Calculated properties

We ran r²SCAN on Ru5Ni5IrCo [Imm2, orthorhombic] and found that its formation energy is 0.1 eV/atom.
We ran r²SCAN on Cs3Cl2Br [P-3m1, trigonal] and found that its formation energy is -2.2 eV/atom.
When Zn3STe2 [Cc, monoclinic] is calculated with PET-MAD-S 1.6 (machine-learned potential), the formation energy is -0.7 eV/atom.
When Be2Ge2PAs3 [C2, monoclinic] is calculated with GGA-PBEsol, the formation energy is -0.2 eV/atom.
We ran rev-vdW-DF2 on a nanosheet of CdSn5O6 [Pm, monoclinic] (thickness 1 layer) and found that its formation energy is -1.3 eV/atom.
We ran HSE on Pt5Se3S [P1, triclinic] (remark: doubtful: it includes the strain energy of another functional's geometry) and found that its formation energy is -0.4 eV/atom.
We ran SCAN on Ba3RuSb2O6 [P-3m1] (remark: doubtful: it includes the strain energy of another functional's geometry) and found that its formation energy is -1.9 eV/atom.
When Pd5Ni [P4/mmm] is calculated with HSE (remark: doubtful: it includes the strain energy of another functional's geometry), the formation energy is -0.1 eV/atom.